Calculated properties

| crystal | space group | case | theory | remark | result |
|---|---|---|---|---|---|
| O2 interstitial in amorphous InGaZnO4 | - | at a site beside a void where it rests at charge 0 as a triplet O2 molecule, with O bonded to Zn at 2.47 Å, and O bonded to In at 2.52 Å, In at 2.59 Å, Fermi level at the conduction band minimum, against O2 gas | HSE06 (relaxed in HSE06) | a learned potential made the glass; not checked against measurements, and a related check on crystals missed; without dispersion; one site in one model | ΔEf (charge 0) 1.31 eV; ΔEf (charge -2) -0.31 eV |
| gaseous RuS3 | - | name: ruthenium trisulfide | binary-encounter-Bethe (BEB) theory on Hartree-Fock orbitals with an ωB97M-V threshold | not checked against measurements; Hartree-Fock's electronic state may differ from DFT's | ionization rate constant Kiz for Maxwellian electrons at Te = 2 eV 5.4e-16 m³/s; ionization rate constant Kiz for Maxwellian electrons at Te = 3 eV 4.1e-15 m³/s; ionization rate constant Kiz for Maxwellian electrons at Te = 5 eV 2.5e-14 m³/s; ionization rate constant Kiz for Maxwellian electrons at Te = 10 eV 1.2e-13 m³/s |
| free-standing 2H-WS2 monolayer with Sb at the S site | - | - | r²SCAN+rVV10 | such values missed their lab check | (+/0) defect level above the top of the valence band -0.21 eV; (+/0) defect level below the bottom of the conduction band 2.18 eV; defect level ε(+1/0) with respect to the vacuum level -6.16 eV; (0/-) defect level above the top of the valence band 0.75 eV; (0/-) defect level below the bottom of the conduction band 1.22 eV; defect level ε(0/-1) with respect to the vacuum level -5.20 eV |
| aqueous cleavage of the Ge-O bond of Ge(OH)3-OSiH3 (a cluster model of SiGe's oxide) by H2O2 (keeping its O-O bond) | - | microsolvated by 3 extra waters, 1 mol/L etchant, associative route | LC-ωPBE-D3(BJ)/SMD//B3LYP-D4 | this method missed its lab check | free energy of activation ΔG_act (25 °C, max. rise from reactants or any prior minimum) 76.1 kJ/mol; log10 of the Eyring rate constant per bond (s⁻¹) at 25 °C and 1 M etchant -0.5 |
| an extra Pt atom in amorphous Ti42C17N41 | - | relaxed from the largest voids, mean over sites | r²SCAN | a learned potential made the glass | net atomic charge of Pt from Bader analysis, saddle point of the easiest hop -0.45 e; Bader volume of Pt at the saddle point of the lowest-barrier hop 22.6 Å^3; magnetic moment of Pt at the easiest hop's saddle 0.0 μ_B; distance from Pt to its nearest atom at the easiest hop's saddle 2.11 angstrom |
| gaseous IrCp2 | - | name: bis(cyclopentadienyl)iridium | binary-encounter-Bethe (BEB) theory on Hartree-Fock orbitals with an ωB97M-V threshold | not checked against measurements; Hartree-Fock's electronic state may differ from DFT's | 8 eV total electron ionisation (EI) cross-section 0.977 Å²; 10 eV total electron ionisation (EI) cross-section 1.92 Å²; 12 eV total electron ionisation (EI) cross-section 3.79 Å²; 15 eV total electron ionisation (EI) cross-section 6.69 Å²; 20 eV total electron ionisation (EI) cross-section 12.4 Å²; 30 eV total electron ionisation (EI) cross-section 20.8 Å² |
| the reaction SiFN(CH3)2* → N(CH3)2* + SiF* on Si-terminated IrSi(011) (axes b < a < c) | - | - | rev-vdW-DF2 | - | nitrogen-silicon distance in the activated complex (bond being broken) 2.65 angstrom; ν_imag of the transition state (magnitude, slab frozen) 152 1/cm; net atomic Bader charges summed over the adsorbate in the transition state 0.15 e; zero-point vibrational energy correction to the forward reaction barrier -0.06 eV |
| copper dialuminide | I4/mcm | W impurity, Δμi ≤ 0 and vacancy E_f ≥ 0 as the only bounds on the rich limits, no limits from other compounds | r²SCAN | this method missed its lab check | equilibrium activation energy for diffusion by the Al vacancy mechanism, relative to its most stable site (Cu-rich limit) 2.14 eV; activation energy for Al-vacancy-mediated diffusion at equilibrium under Al-rich conditions, referenced to the most stable site 2.38 eV |